{"formula": "Ti2AlC MAX phase", "case": "biaxially strained by +3% in the (0001) plane", "lab value": "unstrained Ti2AlC (P63/mmc): resistivity = 39 μΩ cm (300 K), resistivity = 22.7 μΩ cm (ceramic)", "xc": "GGA-PBEsol", "resistivity from phonons at 300 K (in the basal plane) [μΩ cm]": 9.640, "resistivity from phonons at 300 K (along c) [μΩ cm]": 37.43, "electron-phonon coupling constant λ": 0.162, "electrons' mean free path at 300 K [nm]": 14.46}
{"formula": "MoNb2N3", "sg": "P-6m2", "xc": "r²SCAN", "resistivity from phonons at 300 K (in the basal plane) [μΩ cm]": 51.30, "resistivity from phonons at 300 K (along c) [μΩ cm]": 61.15, "electron-phonon coupling constant λ": 1.403, "electrons' mean free path at 300 K [nm]": 4.116}